At the r2SCAN+rVV10 level, MgInAlSe4 in I-4 shows a mean phonon frequency (Mg) of 247 cm-1, a mean phonon frequency (In) of 126 cm-1, a mean phonon frequency (Al) of 316 cm-1 and a mean phonon frequency (Se) of 143 cm-1.
According to r2SCAN, ZnWO4 in P2/c has a Frohlich coupling (hole) of 3.0 and a Frohlich coupling (electron) of 2.6.
According to r2SCAN+rVV10, Ba2ScInS5 in Cmc21 (at 300 K) has a cubic forces at classical thermal displacements percent of harmonic of 20, a four phonon percent of heat carrying phonons scattering of 6 and a tunnelling percent of conductivity of 7.
According to r2SCAN, La2ZnPdO6 in P21/c (at 300 K) has a frequency below which heat is carried in 100 nm grains (50%) of 64 cm-1 and a frequency below which heat is carried in 100 nm grains (90%) of 210 cm-1.